{"formula": "cubic SrCaSc₄O₈", "sg": "F4̄3m, no. 216", "case": "+2.25% biaxial strain in the (110) plane", "xc": "HSE06", "calculated smallest direct gap [eV]": 5.617, "energy relative to the unstrained cell [meV/atom]": 10.22, "mean in-plane stress, positive in tension [GPa]": 5.305}
{"formula": "orthorhombic Ni₂CuAl", "sg": "Pmmm, no. 47", "xc": "r²SCAN", "density of states within about 0.2 eV of the Fermi level [states/eV per atom]": 0.343, "mean Fermi velocity [10⁵ m/s]": 5.562, "Drude plasma energy (mean over directions) [eV]": 5.441, "resistivity times mean free path, ρλ (mean over directions) [10⁻¹⁶ Ω m²]": 10.89, "energy relative to the P4/mmm structure [meV/atom]": 37.05}
{"formula": "rhombohedral GeSi₆C", "sg": "R3m, no. 160", "case": "at 5 GPa", "xc": "PBEsol", "density of states within about 0.2 eV of the Fermi level [states/eV per atom]": 0.073}
{"formula": "Ti7VC4", "sg": "R3m", "xc": "PBEsol", "density of states within about 0.4 eV of the Fermi level [states/eV per atom]": 0.620, "shear modulus (Hill average) [GPa]": 70.79, "Young's modulus (Hill average) [GPa]": 183.0, "elastic constant C11 [GPa]": 284.6, "elastic constant C12 [GPa]": 98.63, "elastic constant C13 [GPa]": 66.27}
{"formula": "tetragonal Cd₄ZnTe₅", "sg": "I4̄m2, no. 119", "xc": "Stillinger-Weber (force field)", "volume [Å³/atom]": 33}
{"formula": "cubic Ba₂RuTlO₆", "sg": "Fm3̄m, no. 225", "xc": "v2-sregTM", "remark": "not the ground state", "net moment [μB/atom]": 0.3}
{"formula": "trigonal TiP₂O₆F₂", "sg": "P3̄m1, no. 164", "xc": "optB88-vdW", "remark": "doubtful", "hole mass (harmonic mean over directions) [m_e]": 1.992}
{"formula": "orthorhombic In₃B₂As₅", "sg": "Imm2, no. 44", "xc": "PET-OMat-S+D3(BJ) (machine-learned potential)", "remark": "without LO-TO splitting", "top optical phonon [cm-1]": 591}